Computed values

When an O vacancy with added 2 H near the interface of SiO2 on Si0.75Ge0.25(110) strained to Si (0.3 Å into the a-SiO₂ from interface 1) is calculated with HSE06 (remark: one site in one model; one charge is only metastable; this method missed its lab check), the (0/-1) charge transition level above the VBM of Si₀.₇₅Ge₀.₂₅ is 3.67 eV, the (0/-2) charge transition level above the VBM of Si₀.₇₅Ge₀.₂₅ is 2.55 eV and the (-1/-2) charge transition level above the VBM of Si₀.₇₅Ge₀.₂₅ is 1.43 eV.